First-principles data

anatase cell of 12 TiO2 units in which zinc replaces 1 of the titanium atoms and 1 oxygen atom is missing, energetically most favorable arrangement found, no external stress, Cm space group, axes of the anatase parent cell with a ≤ b
functional: GGA-PBEsol
remark: not checked against measurements
lattice constant a: 3.721 angstrom
cell length b: 3.812 angstrom
c-axis lattice constant: 9.817 angstrom
V per formula unit: 34.81 Å^3
max(abs(α − 90°), abs(β − 90°), abs(γ − 90°)): 0.7 °

second transition state in the aqueous cleavage of the Ge-Si bond of Ge(OSiH3)3-SiH3 (a cluster model of SiGe under its native oxide) by OH⁻, 3 further explicit waters, etchant at 1 mol/L, associative path; at this point: Ge-Si breaks
functional: ωB97M-V/SMD//B3LYP-D4
Ge(central)–Si(leaving) Wiberg index: 0.13
q_IAO(central Ge): 1.74 e
IAO partial charge of the leaving silicon atom: -0.26 e

C interstitial near the SiO2/4H-SiC(1-100) interface, 1.1 Å into the amorphous SiO2 from interface 1, bonded to 1 C + 1 O at charge +2, bonded to 1 O + 2 Si at charge -2
functional: r²SCAN
remark: one site in one model; includes a wider rearrangement of the stack; the defect moves or rebonds away from this site; the same calculation in HSE06 missed its lab check
E(+2/+1) − E_V in terms of the 4H-SiC valence band edge: 0.77 eV

HfO2 in the polar orthorhombic Pca2_1 structure with La replacing 12.5% and Ge replacing 6.25% of the cations, charge-balanced by vacancies on 3.12% of the O sites, fully relaxed, single Hf26La4Ge2O62 SQS
functional: HSE06 on r²SCAN+rVV10 geometries
remark: not checked against measurements; the polar phase is strongly distorted
computed band-gap energy (counting any defect levels): 5.41 eV